Q: What does HSE06 give for orthorhombic Ca₂CdPBi [Cmc2₁, #36] (uniaxially strained by -2.25% along [100])?
A: The average volume per atom is 26.9 A^3/atom.

Q: What does HSE06 give for tetragonal NiPb₂O₃F [P4/nmm, #129]?
A: The calculated energy band gap is 0.00 eV.

Q: What does LDA give for tetragonal IrTi (shear strain of +3.6% between the [001] and [100] directions)?
A: The DOS within ~0.2 eV of E_F is 0.979 states/eV per atom, the mean magnitude of the group velocity on the Fermi surface is 4.418 10⁵ m/s, the E(ε) − E(0) is 4.431 meV atom⁻¹ and the shear stress τ is 2.895 GPa.

Task: estimate the MGGAC result for a 2D slab of Mo₂S₂SeTe (biaxial strain ε_∥ = +2.4%) (remark: doubtful).
Answer: electron affinity 4.97 eV

Q: What does r²SCAN give for orthorhombic NiCa₃N₃ [Cmcm, #63]?
A: The net magnetization is 0.17 μB per atom.

Task: estimate the PBEsol result for perovskite NiKF₃ [Pm3̄m, #221] (-1.5% (001) biaxial strain).
Answer: average volume per atom 12.3 A^3/atom

Q: What does WC give for rhombohedral Ti₅Si [R32, #155]?
A: The DOS within ~0.2 eV of E_F is 0.946 states/eV per atom.

Task: estimate the PBEsol result for tetragonal CuUAs₂ [P4/nmm, #129] (+1.5% biaxial (001) strain at constant perpendicular cell length) (remark: doubtful: differences from other cells or methods may come from unequal k-meshes, smearings or other settings).
Answer: largest single-site spin moment (m_max) 1.905 Bohr magnetons

Task: estimate the HSE06 result for monoclinic ZnPbSeTe [Cc, #9].
Answer: calculated direct band gap 1.752 eV

Task: estimate the r²SCAN result for monoclinic MoMn₂ [C2/m, #12] (remark: doubtful).
Answer: net magnetization 1.70 μB per atom

Q: What does PBEsol give for monoclinic HgCa₂O₂I₂ [C2/m, #12] (using the Ca₂HgO₂Br₂ cell parameters)?
A: The harmonic mean of the directional hole effective masses is 0.482 m_0.

Task: estimate the HSE06 result for rhombohedral CdGeO₃ [R3̄c, #167].
Answer: calculated energy band gap 2.87 eV